Computed values

At the DFT (PBEsol) level, Ba3CoO6 (C2/m) (on the lattice of Ba3IrO6) shows a lowest zone-center optical phonon frequency (negative if imaginary) of 66.30 1/cm.
According to vdW-DF3-opt1, WMoVCrC2 (P4mm) has an average volume per atom of 11.0 Å^3/atom.
At the hybrid DFT (HSE06) level, ScNi$_{4}$Cu (F$\bar{4}$3m, No. 216) shows an E$_{f}$ of -0.23 eV per atom.
At the DFT (PBEsol) level, Sn2PbSi (C2) (on the lattice of Sn2GeSi) (remark: without LO-TO splitting) shows a maximum zone-center phonon frequency (no LO-TO splitting) of 495 1/cm.